Simulation summary

When hexagonal Li3 Ru1 (P6_3/mmc) is calculated with LDA (remark: doubtful), the formation energy is 0.46 eV per atom. When tetragonal In1 Mg2 Sr1 Zn1 (I4mm) is calculated with SCAN, the formation energy is -0.32 eV per atom. We ran AM05 on cubic Ge1 Hf1 (Fm-3m) and found that its formation energy is -0.64 eV per atom. We ran PET-MAD-S 1.6 (machine-learned potential) on Ti3MoGa2 (P4/mmm) and found that its formation energy is -0.41 eV per atom. When orthorhombic C1 Hf3 N3 Nb1 (Amm2) is calculated with vdW-DF3-opt1 (remark: doubtful: it includes the strain energy of another functional's geometry), the formation energy is -1.66 eV per atom. When orthorhombic Pb4 S3 Se2 Sr1 (Immm) is calculated with r²SCAN, the formation energy is -1.02 eV per atom. When orthorhombic Au2 Mg3 Zn1 (Cmmm) is calculated with PET-OMat-S (machine-learned potential), the formation energy is -0.45 eV per atom. When monoclinic F8 La2 Sr1 (C2/m) is calculated with WC (remark: doubtful: it includes the strain energy of another functional's geometry), the formation energy is -4.02 eV per atom. We ran r2SCAN+SOC on tetragonal Ge1 Ir1 Pd1 Si1 (P4mm) and found that its formation energy is -0.18 eV per atom. When orthorhombic Cr1 Ni1 (Pmma) is calculated with SevenNet-l3i5 (machine-learned potential), the formation energy is -0.02 eV per atom. When Sr2Cu2ZnO2S2 (I4/mmm) is calculated with r²SCAN, the formation energy is -1.66 eV per atom. We ran GGA-PBEsol on orthorhombic As1 In4 Sb3 (Amm2) and found that its formation energy is -0.09 eV per atom. When orthorhombic Hf1 N2 Zr1 (Pmmn) is calculated with LDA, the formation energy is -2.18 eV per atom. We ran rVV10 on monoclinic Br3 Cl1 Cu2 (Pm) and found that its formation energy is -0.59 eV per atom. When tetragonal Ag1 Al1 Ti2 (P4/mmm) is calculated with GGA-PBEsol, the formation energy is -0.19 eV per atom. We ran AM05 on tetragonal Ag4 Sc1 Ti3 (I4mm) (remark: doubtful: it includes the strain energy of another functional's geometry) and found that its formation energy is -0.07 eV per atom.